Simulation summary

compound & symmetry & case & functional & remark & result \\
\hline
rhombohedral Al3Co & No. 166 & - & EAM (force field) & without LO-TO splitting & top zone-centre optical mode 363 1/cm \\
trigonal ordered Sn0.75Si0.25C & No. 156 & - & PET-OMat-S (machine-learned potential) & - & highest zone-center phonon frequency of the computed cell 1076 1/cm \\
monoclinic Ti5WC6 & No. 12 & - & DFT-r2SCAN & - & volume 10.1 Å3/atom \\
triclinic Al7Ni & No. 2 & neutral V(Al) (next to 11 Al and 1 Ni), supercell size: 32 atoms, chemical potential limit: Ni-rich & MACE-MPA-0 (machine-learned potential) & - & E_form 0.24 eV \\